DFT results

According to PET-OMat-S (machine-learned potential), tetragonal ditantalum silicide (I4/mcm) has an atomic volume of 16 Å3/atom.
According to LAK, orthorhombic V₄CN₃ (Cmmm) (at the lattice parameters of Nb₄CN₃) has a N(E) within ~0.2 eV of EF of 0.917 states/eV per atom.
At the DFT (PBEsol) level, hexagonal SrNi₅ intermetallic (P6/mmm) shows a softest optical mode frequency at q = 0 (negative if unstable) of 98.55 cm-1.
At the MACE-MPA-0 (machine-learned potential) level, cubic indium oxide (In₃O₄) (Fd3̄m) shows a softest optical mode frequency at q = 0 (negative if unstable) of 76.47 cm-1.